First-principles data

Q: What does DFT-r2SCAN give for a sheet of Pb4TeSe3 (remark: doubtful: it includes the strain energy of another functional's geometry)?
A: The mixing enthalpy ΔH_mix with respect to PbSe and PbTe in the same 2D structure is 21.27 meV/atom.